First-principles data

We ran r²SCAN on Pd₄Co₂As₃ [No. 38] and found that its unscreened plasma energy of free electrons is 3.23 eV, its least unscreened plasma energy over polarisations is 2.35 eV, its lowest plasmon is 19.00 eV, its sunlight absorbed by an opaque piece is 44 %, its daylight through a 10 nm film is 22 % and its width of hyperbolic range is 0.00 eV.
We ran r²SCAN on RuNbTi [No. 63] and found that its unscreened plasma energy of free electrons is 4.95 eV, its least unscreened plasma energy over polarisations is 3.60 eV, its lowest plasmon is 12.81 eV, its sunlight absorbed by an opaque piece is 39 %, its daylight through a 10 nm film is 11 % and its width of hyperbolic range is 0.00 eV.
When MoNi6Zn [P4/mmm] is calculated with r²SCAN, the unscreened plasma energy of free electrons is 2.17 eV, the least unscreened plasma energy over polarisations is 2.04 eV, the lowest plasmon is 11.32 eV, the plasmonic quality −ε1/ε2 at 633 nm is 0.26, the sunlight absorbed by an opaque piece is 32 % and the daylight through a 10 nm film is 11 %.
When Pd₆CoMg [No. 123] is calculated with r²SCAN, the unscreened plasma energy of free electrons is 5.43 eV, the least unscreened plasma energy over polarisations is 4.87 eV, the plasmonic quality −ε1/ε2 at 633 nm is 0.55, the sunlight absorbed by an opaque piece is 31 %, the daylight through a 10 nm film is 23 % and the width of hyperbolic range is 0.00 eV.
We ran r2SCAN+rVV10 on Y₃SiTe₂ [No. 71] and found that its unscreened plasma energy of free electrons is 3.68 eV, its least unscreened plasma energy over polarisations is 3.26 eV, its lowest plasmon is 1.08 eV, its width of clear window above plasmon is 0.04 eV, its sunlight absorbed by an opaque piece is 62 % and its daylight through a 10 nm film is 42 %.
We ran r2SCAN+rVV10 on TaPd2Se3 [P21/m] and found that its unscreened plasma energy of free electrons is 1.88 eV, its least unscreened plasma energy over polarisations is 0.98 eV, its lowest plasmon is 18.88 eV, its sunlight absorbed by an opaque piece is 61 %, its daylight through a 10 nm film is 37 % and its width of hyperbolic range is 0.07 eV.
We ran r²SCAN on Cu3Si [P63/mmc] and found that its unscreened plasma energy of free electrons is 6.70 eV, its least unscreened plasma energy over polarisations is 5.94 eV, its lowest plasmon is 16.57 eV, its sunlight absorbed by an opaque piece is 40 %, its daylight through a 10 nm film is 45 % and its width of hyperbolic range is 0.00 eV.
When GaAuPt₃Ba [No. 187] is calculated with r²SCAN, the unscreened plasma energy of free electrons is 4.50 eV, the least unscreened plasma energy over polarisations is 3.13 eV, the lowest plasmon is 11.61 eV, the plasmonic quality −ε1/ε2 at 633 nm is 0.23, the sunlight absorbed by an opaque piece is 41 % and the daylight through a 10 nm film is 27 %.
When InZnTi₄O₂ [No. 187] is calculated with r²SCAN, the unscreened plasma energy of free electrons is 2.80 eV, the least unscreened plasma energy over polarisations is 2.70 eV, the lowest plasmon is 14.30 eV, the plasmonic quality −ε1/ε2 at 633 nm is 0.07, the sunlight absorbed by an opaque piece is 41 % and the daylight through a 10 nm film is 23 %.
We ran r²SCAN on ordered Y₃CTe₀.₅Se₁.₅ [No. 12] and found that its unscreened plasma energy of free electrons is 2.68 eV, its least unscreened plasma energy over polarisations is 2.25 eV, its lowest plasmon is 16.56 eV, its sunlight absorbed by an opaque piece is 69 %, its daylight through a 10 nm film is 59 % and its width of hyperbolic range is 0.01 eV.
When PdNi₂Zr₂ [No. 127] is calculated with r²SCAN, the unscreened plasma energy of free electrons is 3.64 eV, the least unscreened plasma energy over polarisations is 3.18 eV, the lowest plasmon is 10.08 eV, the sunlight absorbed by an opaque piece is 42 %, the daylight through a 10 nm film is 24 % and the width of hyperbolic range is 0.00 eV.
We ran r²SCAN on Zn₂RuY₂ [No. 71] and found that its unscreened plasma energy of free electrons is 3.18 eV, its least unscreened plasma energy over polarisations is 3.12 eV, its lowest plasmon is 13.67 eV, its sunlight absorbed by an opaque piece is 45 %, its daylight through a 10 nm film is 29 % and its width of hyperbolic range is 0.00 eV.
When ZnAu₆Mg₅ [No. 71] is calculated with r²SCAN, the unscreened plasma energy of free electrons is 7.91 eV, the least unscreened plasma energy over polarisations is 7.50 eV, the plasmonic quality −ε1/ε2 at 633 nm is 1.8, the sunlight absorbed by an opaque piece is 15 %, the daylight through a 10 nm film is 21 % and the width of hyperbolic range is 0.00 eV.
We ran r²SCAN on AlMnRh₂ [No. 225] and found that its unscreened plasma energy of free electrons is 4.21 eV, its lowest plasmon is 17.53 eV, its sunlight absorbed by an opaque piece is 45 %, its daylight through a 10 nm film is 24 % and its mean interband ε2 from 800 to 2500 nm is 28.
When CuPd₆As [No. 139] is calculated with r²SCAN, the unscreened plasma energy of free electrons is 4.39 eV, the least unscreened plasma energy over polarisations is 4.22 eV, the plasmonic quality −ε1/ε2 at 633 nm is 0.37, the sunlight absorbed by an opaque piece is 34 %, the daylight through a 10 nm film is 25 % and the width of hyperbolic range is 0.00 eV.
We ran r²SCAN on Ta₂TiGe₂ [No. 127] and found that its unscreened plasma energy of free electrons is 2.51 eV, its least unscreened plasma energy over polarisations is 2.41 eV, its lowest plasmon is 19.99 eV, its plasmonic quality −ε1/ε2 at 633 nm is 0.01, its sunlight absorbed by an opaque piece is 44 % and its daylight through a 10 nm film is 24 %.